C-doped a-Ti0.50(Si,Ge)0.50/Si0.5Ge0.5 contact sample 17 (dopant on Si site 1, plane 2, coordination: 2 Ge + 2 Si)
functional: r2SCAN (VASP, relaxed)
dopant segregation energy referenced to the bulk: -0.21 eV
change in electron Schottky barrier height: 0.008 eV
dopant-induced volume change: -18.4 Å³